First-principles data

Task: estimate the r2SCAN result for Zr(Ga) in CuAu-I ordered In₀.₅Ga₀.₅As (P4̄m2) (In and Ga in alternate (001) planes (the real alloy is mostly random), charge +1, atom: As with 1 Ga at 2.49 Å, 1 Zr at 2.60 Å and 2 In at 2.66 Å, 2.6 Å from the defect).
Answer: ground-state partial charge on arsenic from Bader analysis -0.94 e and Δq_Bader(As) relative to the pristine bulk -0.25 e